reaction Rh(EtCp)(chd)* + H* → Rh(chd)* + EtCpH* on Rh(211) precovered with 11.2 H per nm², 1.78 nm² cell, EtCpH: 1-ethylcyclopentadiene, chd: 1,3-cyclohexadiene by RPBE//rev-vdW-DF2 (remark: the clean surface's value is doubtful; an earlier saddle may be higher; it binds differently on the clean surface; the clean surface's cell may differ in width) => transition-state destabilisation relative to the clean surface, both energies referenced to the gas (positive = less stable) -1.18 eV
amorphous InGaZnO4 with 6.9 OH per nm², surface In atom (bonded to 5 O; 3.8 Å below the adsorbate-free surface's top heavy atom) beside the adsorbed product of the step O-H* + O-AlMeCl* → (O)2AlCl* + CH4 (earlier: AlMe2Cl monomer binds at O-H and loses Me as CH4), coverage 0.86 per nm² by HSE06 ΔSCF on r2SCAN+rVV10 geometries (remark: its lab check passed, but had no case like this; one small patch, and a learned potential made the glass; the surface is metastable, as it has a lower form; the product may have lower forms) => ΔBE(In 3d5/2) vs. the substrate peak 0.22 eV
α-cristobalite SiO2(101) surface with 4.9 single silanol groups/nm², reaction O-SiCl3* + OH → O-SiCl2(OH)* + Cl (ligand's substitution by a radical; following O-H* + SiCl4 → O-SiCl3* + HCl; the grafted Si is bonded to one O of the surface), 1.63 nm² supercell by transition-state theory on HSE06-D3(BJ)//r2SCAN+rVV10 (remark: not checked against measurements; a barrierless path may exist; a lower path may exist) => base-10 logarithm of the forward reaction rate (s⁻¹ per vacant site) for the gaseous reactant at 1 Torr and 100 °C 1.6, base-10 logarithm of the forward reaction rate (s⁻¹ per vacant site) for the gaseous reactant at 1 Torr and 200 °C 1.9, base-10 logarithm of the forward reaction rate (s⁻¹ per vacant site) for the gaseous reactant at 1 Torr and 300 °C 2.1, base-10 logarithm of the forward reaction rate (s⁻¹ per vacant site) for the gaseous reactant at 1 Torr and 400 °C 2.3
amorphous Ga-Zn oxide (Ga:Zn = 5:1), Ga atom (neighbours O at 1.86, 1.90, 1.99, 2.11, 2.22 and 2.22 Å; nearest metal Ga at 2.89 Å; 5.14 Å from the defect) at an O vacancy holding one H (charge 0; as H on metal; the missing O was bonded to 3 Ga; nearest metals Ga at 2.0 Å, Ga at 2.0 Å, Ga at 2.1 Å, Ga at 3.2 Å and Ga at 3.4 Å) by HSE06 on r2SCAN geometries (remark: a learned potential made the glass; it may ionize in a larger cell; this form is never the stable one in HSE06) => local s spin magnetization inside the PAW sphere 0.009 electrons, p-projected spin density integrated over the atomic PAW sphere 0.006 electrons, n_d↑ − n_d↓ in the atom's PAW sphere 0.001 electrons
AlN, layered hexagonal, buckling suppressed by constraint, cation-site dopants Mg (8.33%) and Si (8.33%), on a wurtzite-phase (0001) template at +3% epitaxial strain, single quasirandom Al40Mg4Si4N48 supercell by r2SCAN+rVV10 => effective coordination number of Al 4.2, average bond distance of Al to its bonded neighbors 1.894 Å, effective coordination number of Mg 4.4, average bond distance of Mg to its bonded neighbors 2.004 Å, effective coordination number of Si 4.2, average bond distance of Si to its bonded neighbors 1.803 Å
HZO (Pc), La_Hf-La_Zr associate, alloy with ordered site occupancies, energetically preferred defect structure taken separately for each charge by hybrid DFT (HSE06) (remark: not checked against measurements) => ΔE_f (q = 0) at a hydrostatic volume change ΔV/V_0 = -1.5% 597 meV, ΔE_f (q = 0) at a hydrostatic volume change ΔV/V_0 = +1.5% -582 meV, E_form(ε_biax = -2%) − E_form(ε_biax = 0), (001) plane, q = 0 1012 meV, E_form(ε_biax = +2%) − E_form(ε_biax = 0), (001) plane, q = 0 -964 meV, change in defect formation energy at -1% strain under uniaxial stress along [100], charge state 0 132 meV, change in defect formation energy at +1% strain under uniaxial stress along [100], charge state 0 -130 meV
single oxygen vacancy near the interface between (100)-oriented orthorhombic HfO2 and the amorphous SiO2 beneath it, 0.3 Å into the orthorhombic HfO2 from interface 1, total charge 0, reaction: the O vacancy + H2 → 2 H on its cations by HISS (remark: one path at one site in one model; the bonds that change differ from those named; not checked against measurements) => activation energy of the forward reaction 1.47 eV, activation energy of the reverse reaction 2.05 eV, reaction energy ΔE_r (E_FS − E_IS) -0.58 eV
amorphous SiOCN with 11% H (modelled as Si40O40N18C10H14), reaction Si-O + CH3OH → Si-OCH3 + H-O of one molecule with one Si-O bond, at one 1.63 Å bond picked for a low transition state, with the attacked Si bonded to 4 O, and the leaving O to 2 Si at an angle of 144° to the bond by transition-state theory on r2SCAN+rVV10 (remark: not checked against measurements; the glass is a bond-switching model; no tunnelling or back reaction) => log10(A/s⁻¹) at 25 °C (ZPE term included in A) 13.3, common logarithm of the rate constant in s⁻¹ at T = 400 °C, given a molecule neighboring the bond 6.2, lg r at 400 °C (reaction frequency r per bond in s⁻¹, gas uptake equilibrated at 1 bar) 4.2, log10(A/s⁻¹) at 400 °C (ZPE term included in A) 12.2, common logarithm of the rate constant in s⁻¹ at T = 900 °C, given a molecule neighboring the bond 8.4, lg r at 900 °C (reaction frequency r per bond in s⁻¹, gas uptake equilibrated at 1 bar) 4.4
bare Mo(110), band of the symmetric C-H stretch of CH3 bonded to N (one mode per cell) at the reacting site after the step NMe2* → MeN=CH2* + H* (earlier: NMe2 is adsorbed alone), 1.1 nm² cell by r2SCAN+rVV10 (remark: not checked against measurements; the product may have lower forms) => per-cell infrared absorption intensity for light polarized normal to the surface 21 km/mol
In-Ga-O in the amorphous phase (In:Ga at. ratio 1:2), O atom (bonded to 3 In; to 3 In and 1 Ga without the defect; 2.15 Å from the defect) at an O vacancy holding one H (charge +1; as H on metal; the missing O was bonded to 3 In and 1 Ga; nearest metals Ga at 1.9 Å, In at 2.1 Å, In at 2.3 Å, In at 2.7 Å and In at 3.6 Å) by LAK on r2SCAN geometries (remark: such values missed their lab check; a learned potential made the glass) => ¹⁷O quadrupolar coupling constant C_Q 4.48 MHz
theta-alumina, N_O-Vac_Al associate, charge 0, spin 1, on the Al site with 4 O at a mean 1.77 Å and the O site with 3 Al at a mean 1.83 Å, about Cs symmetry, nucleus: O with 4 Al at 1.84 to 1.99 Å, 2.55 Å from the atom with the most spin, mean of 2 alike by hybrid DFT (HSE06) => ¹⁷O A-tensor eigenvalue of smallest magnitude -2.53 MHz, principal component of A(¹⁷O) with the second-largest magnitude -2.54 MHz, ¹⁷O A-tensor eigenvalue of largest magnitude -8.22 MHz, core-polarisation term of the isotropic ¹⁷O HFCC 1.20 MHz
hydroxylated monoclinic HfO2(001), with 7.6 bridging OH per nm², loss peak (mostly the O-H stretch of hydrogen-bonded OH bonded to two Hf; the 3rd highest in wavenumber of 3 such) in the infrared difference spectrum (after less before, reacting groups only, field normal to the surface, 20 cm-1 line width) of the step O-H* + (O)2HfCl2* → (O)3HfCl* + HCl (earlier: HfCl4 binds at O-H and loses Cl as HCl, then the grafted group loses Cl as HCl to another O-H; one surface proton had also moved), 1.1 nm² cell by r2SCAN+rVV10 (remark: not checked against measurements; the product may have lower forms) => loss of infrared intensity per cell, expressed as that of a single line of equal height 1.3 km/mol
an O vacancy with 2 N in place of 2 O beside it near the interface of HfO2 on Si(001), 0.3 Å into the amorphous HfO2 from interface 1, the upper (001) face of Si against HfO2 by hybrid DFT (HSE06) (remark: one site in one model; the defect moves or rebonds away from this site) => net spin polarization N↑ − N↓ in charge state 0 0.00 μ_B
aluminum nitride, S_N-Vac_Al associate, charge 0, spin 1, about Cs symmetry, nucleus: Al with 4 N at 1.88 to 1.89 Å, 1.88 Å from the atom with the most spin, mean of 2 alike by DD-PBE0 on HSE06 geometries (remark: the isotropic part lacks core polarization) => ²⁷Al isotropic hyperfine coupling constant -14.6 MHz, axial part b of the aluminum-27 hyperfine interaction (A∥ = A_iso + 2b) 0.52 MHz
loss of the acetylacetonate ligand from Ir(acac)(CO)2* to give Ir(CO)2* + acac* on Ir(211) bearing 7.7 preadsorbed O per nm², 1.82 nm² cell, acac: acetylacetonate by harmonic transition-state theory on RPBE//rev-vdW-DF2 (remark: may be too fast, as any rise to the separated fragments isn't counted) => log10 γ (reaction probability per gas-phase collision with the surface, no blocking by the layer, 300 °C) -28.0
reaction HfCp2(NH)* + H* → HfCp(NH)* + CpH* on Hf/N-terminated HfN(100) by rev-vdW-DF2 (remark: this method puts whole depositions too far uphill; an adsorbate's ring lies on the surface, and has nearly left its metal) => energy change of the surface reaction, each species adsorbed on its own 0.40 eV
monoclinic ZrO2 (P21/c), vanadium (V, which isn't a vacancy) on Zr's site, net spin 0 μB at charge +1 and 1 μB at charge 0 by HISS => mass-weighted displacement ΔQ between charge states +1 and 0 2.61 amu^½ Å, max. atomic displacement, +1/0 0.33 Å
splitting of surface-bound Si3H8 into surface-bound SiH3SiHSiH3 and one hydrogen adatom on the molybdenum/silicon-terminated (110) face of tetragonal MoSi2 by harmonic transition-state theory on optB88-vdW//rev-vdW-DF2 (remark: the same calculation in rev-vdW-DF2 missed its lab check on barriers; it probably has a faster way to split) => log10 of the reactive sticking probability at 300 °C 0.0
SiBrCH3(a) → CH3(a) + SiBr(a) on the tungsten (110) surface by harmonic transition-state theory on optB88-vdW//rev-vdW-DF2 (remark: the same calculation in rev-vdW-DF2 missed its lab check on barriers; the path may rise further; only an estimate, as no saddle converged) => base-10 logarithm of the forward reaction rate constant in s⁻¹ at 200 °C 11.3, base-10 logarithm of the forward reaction rate constant in s⁻¹ at 300 °C 11.7, base-10 logarithm of the forward reaction rate constant in s⁻¹ at 400 °C 12.0, lg(k_rev/s⁻¹) at 300 °C, site-normalised, unit coverages -14.5
aqueous-phase hydrolysis of the Si-N linkage by water in the SiF3-N(CH3)SiH3 cluster representing SiCN, 3 additional explicit water molecules, pure water, associative pathway, not the lowest one found by r2SCAN-D4/SMD//B3LYP-D4 (remark: this method missed its lab check; rough, as a constrained structure stands in for a saddle; the vibrations don't confirm a saddle; a structure keeps a stray imaginary mode; ωB97M-V's Si-N barriers are far below those from measured etch rates) => Gibbs free energy barrier at 25 °C (largest rise from the reactants or any preceding minimum) 38.6 kJ/mol
the gas-phase abstraction Ru(CH3)Cp(CO)2 + O → Ru(CH2)Cp(CO)2 + OH by PBE0-D3(BJ)//ωB97X-D3(BJ) (remark: the same calculation in ωB97M-V missed its lab check on transition metals' reaction enthalpies) => ΔH of reaction at 298 K -20.2 kJ/mol
Ru substituting for Ti at the coincidence interface of C54 TiSi2(001) with Ru(0001), one solute atom per 0.79 nm², matched at 1:3 surface cells, rotated by 29.9°, Ru strained by 2% and 1.4%, with a the shortest axis and c the longest by RPBE (remark: the same calculation in r2SCAN missed its lab check; an idealized interface, with no sites tried inside the Ru; the conductor would break within itself first) => Rice-Wang ΔW_sep per solute, solute retained on the cleaved Ru surface (< 0 embrittling) 2.52 eV
gaseous C2F4, name: tetrafluoroethylene by binary-encounter-Bethe (BEB) theory on G0W0 levels//ωB97X-D3(BJ) (remark: not checked against measurements) => σ_ion (total, electron impact, 12 eV) 0.109 Å², σ_ion (total, electron impact, 15 eV) 0.330 Å², σ_ion (total, electron impact, 20 eV) 1.07 Å², σ_ion (total, electron impact, 30 eV) 3.33 Å², σ_ion (total, electron impact, 50 eV) 6.00 Å², σ_ion (total, electron impact, 70 eV) 7.18 Å²
outward B diffusion at RhAl(110) (Al/Rh termination), 1.3 B nm⁻², initial state: lowest-energy site 2.15–4.3 Å deep, final state: lowest-energy site ≤ 2.15 Å deep by BEEF-vdW on rescaled rev-vdW-DF2 geometries (remark: not checked against measurements) => overall energy barrier without zero-point correction 0.55 eV